orthorhombic Hf$_3$Mo$_2$Pd (space group Cmmm), neutral Hf monovacancy (VHf) (14-fold site), 24-atom supercell by HSEsol → density of states within about 0.4 eV of the Fermi energy 0.665 states/eV per atom
orthorhombic SnSi$_5$C$_3$Ge$_3$ (space group Pmm2), neutral Sn-on-Si antisite (SnSi) (site 4 of 5), 48-atom supercell by r2SCAN → density of states within about 0.4 eV of the Fermi energy 0.081 states/eV per atom
monoclinic TlTe (space group C2/c), Tl-site Pb (PbTl), substituted fraction x = 1/16 by r2SCAN (remark: doubtful) → density of states within about 0.4 eV of the Fermi energy 0.176 states/eV per atom
tetragonal CaIr$_2$SiGe (space group I4mm), neutral Ca monovacancy (VCa), 25-atom supercell by PBEsol → density of states within about 0.4 eV of the Fermi energy 0.350 states/eV per atom
cubic ScRhCoIn (space group F-43m), neutral Sc-on-Rh antisite (ScRh), 32-atom supercell by PBEsol → density of states within about 0.4 eV of the Fermi energy 0.492 states/eV per atom, spin polarization P close to the Fermi level 1.37 %, total spin magnetic moment of the cell 0.237 μB, highest spin magnetic moment among all atomic sites 0.257 μB
MoIr7 (space group Fm-3m), neutral Mo-on-Ir antisite (next to 12 Ir), 32-atom cell by rMS-RPBEl → density of states within about 0.4 eV of the Fermi energy 0.793 states/eV per atom
orthorhombic Pt$_3$Ge$_2$ (space group Cmcm), Pt-site Re (RePt) (10-fold site), substituted fraction x = 1/18 by r2SCAN → density of states within about 0.4 eV of the Fermi energy 0.408 states/eV per atom
hexagonal Hf$_3$Zr$_3$CoSb$_2$ (space group P-62m) by HSE06 → density of states within about 0.4 eV of the Fermi energy 0.535 states/eV per atom